Crystal, Space group, System, Functional, Remark, Result
gaseous CoF(CO)2, -, name: dicarbonylfluorocobalt, ωB97M-V//ωB97X-D3(BJ), -, ground state multiplicity M 3
alpha-gallia, -, "point defect Na_{Ga}, q = -2, defect density 1×10²⁰ cm⁻³, without phonon-carrier scattering", r2SCAN + T-matrix and Boltzmann transport, this method missed its lab check on dopants that give free carriers, mean inverse phonon lifetime at 1.5 THz from the defect mass difference alone 0.10 ns⁻¹; mean inverse phonon lifetime at 2 THz from the defect mass difference alone 0.32 ns⁻¹; mean inverse phonon lifetime at 3 THz from the defect mass difference alone 1.8 ns⁻¹; mean inverse phonon lifetime at 4 THz from the defect mass difference alone 8.7 ns⁻¹; mean inverse phonon lifetime at 6 THz from the defect mass difference alone 38 ns⁻¹; mean inverse phonon lifetime at 8 THz from the defect mass difference alone 50 ns⁻¹
the gas-phase reaction MoCl5 + Si(OH)2(OSiH3)2 → Mo(OSi(OH)(OSiH3)2)Cl4 + HCl, -, second reactant: a molecular model of a geminal silanol; surface modeled: silica, PW6B95-D3(BJ)//ωB97X-D3(BJ), not checked against measurements, ΔrH(298 K) -48.4 kJ mol⁻¹
NBN(ads) → BN(ads) + N(ads) on the Ir(111) surface, -, -, optB88-vdW//rev-vdW-DF2, the same calculation in rev-vdW-DF2 missed its lab check, "forward barrier Ea,fwd, referenced to the adsorbed reactant 0.98 eV"
intermetallic Y2Ni2In, "P4/mbm, tetragonal", r²SCAN geometry, r2SCAN + SOC, -, areal ballistic conductance for transport normal to the (001) plane 0.503 ×10¹⁵ S/m²; areal ballistic conductance for transport normal to the (100) plane 0.394 ×10¹⁵ S/m²; areal ballistic conductance for transport normal to the (110) plane 0.434 ×10¹⁵ S/m²; areal ballistic conductance for transport normal to the (101) plane 0.515 ×10¹⁵ S/m²; areal ballistic conductance for transport normal to the (111) plane 0.526 ×10¹⁵ S/m²
"near-interfacial V_O in model 2 of an amorphous SiO2/InGaZnO4 bilayer, both layers amorphous", -, "layer: amorphous InGaZnO4, distance from interface 1: 6.6 Å, bonded atoms: 3 Ga + 1 In", HSE06, one site in one model, total spin moment in charge state +2 0.00 μ_B; minimum Ga-In distance across the vacancy (q = +2) 3.58 angstrom
the gas-phase reaction Si(iPr)4 → SiH(iPr)3 + propene, -, -, PBE0-D3(BJ), not checked against measurements, "ΔH^‡(298 K), single step 351.4 kJ mol⁻¹; STS − S_reactants at 298 K and 1 bar, single step 2 J/(mol K)"
HF-mediated Si–N bond breaking with H3O⁺ participation in the Si(NH2)3-N(SiH3)2 cluster model of SiN_x in aqueous media, -, "microsolvated by 3 additional H2O, c(preassociated etchant) = 1 mol/L, associative path", LC-ωPBE-D3(BJ)/SMD//B3LYP-D4, this method missed its lab check, "Gibbs free energy of the reactant complex relative to the separated reactants at 25 °C -29.6 kJ mol⁻¹; Gibbs free energy change at 25 °C from the separated reactants to transition state 1 (Si-O bond-forming step) -26.6 kJ mol⁻¹; relative free energy ΔG of the adduct IM1 at 25 °C (separated reactants taken as zero) -48.4 kJ mol⁻¹; ΔG of the second intermediate vs. separated reactants (adduct, 25 °C) -94.7 kJ mol⁻¹; Gibbs free energy of the third intermediate (adduct) relative to the separated reactants at 25 °C -92.1 kJ mol⁻¹; ΔG‡ of TS4 measured from the separated reactants (Si–F bond-forming step, 25 °C) -64.6 kJ mol⁻¹"
θ-Al2O3, C2/m, "vacancy of Al, charge 0, spin 3/2, on the Al site with 4 O at a mean 1.77 Å, about C2 symmetry, nucleus: O with 4 Al at 1.81 to 2.03 Å, 2.63 Å from the atom with the most spin, mean of 4 alike", r2SCAN on HSE06 geometries, the ground state is unsure; in a test radical the isotropic part was over 25% off the all-electron value, a_iso(¹⁷O) -2.66 MHz; uniaxial hyperfine constant b of the oxygen-17 nucleus (A∥ = a + 2b) -2.15 MHz
ferroelectric Pca2_1 Hf0.5Zr0.5O2(111) film sandwiched between Ru(0001) electrodes under short-circuit conditions, -, "cation-ordered monodomain film of 6 cation layers, hcp Ru strained to the film lattice, sharp interfaces, P relative to cubic fluorite, top interface with 1/2 excess H per terminal cation, P toward the bottom electrode", PBEsol on r2SCAN+rVV10 geometries, not checked against measurements, change in electron barrier height at the top interface relative to the stoichiometric interface 0.04 eV
gas-phase Si(SiH3)Cl3 fragmenting into Si(SiH3)Cl2 and atomic chlorine, -, -, r2SCAN-D4//ωB97X-D3(BJ), not checked against measurements, BDE(0 K) 4.49 eV
beta-trisilicon tetranitride, -, "H_{i}-P_{Si} pair, spin state with total moment 1 μB for defect charge +1 and 0 μB for defect charge 0", HSE06, it has rearranged away from the named sites; one charge is never the lowest (negative U); such values missed their lab check, "reorganization energy in charge state +1, from the optimized geometry of charge state 0 1.11 eV; Huang-Rhys parameter for charge state +1, from the relaxed geometry of charge state 0 18; effective phonon frequency ħΩ for charge state +1 in the +1/0 configuration coordinate diagram 55 meV; reorganization energy in charge state 0, from the optimized geometry of charge state +1 1.38 eV; Huang-Rhys parameter for charge state 0, from the relaxed geometry of charge state +1 21; effective phonon frequency ħΩ for charge state 0 in the +1/0 configuration coordinate diagram 61 meV"